HSE predicts that C on O's site next to La on Hf's site in monoclinic HfO2 (P21/c) has a metastable (4+/3+) thermodynamic transition level above the valence band edge of 1.53 eV, a metastable (4+/3+) thermodynamic transition level below the conduction band edge of 4.16 eV, a metastable (2+/+) thermodynamic transition level above the valence band edge of 3.12 eV, a metastable (2+/+) thermodynamic transition level below the conduction band edge of 2.57 eV, a metastable (+/0) thermodynamic transition level above the valence band edge of 3.00 eV and a metastable (+/0) thermodynamic transition level below the conduction band edge of 2.69 eV.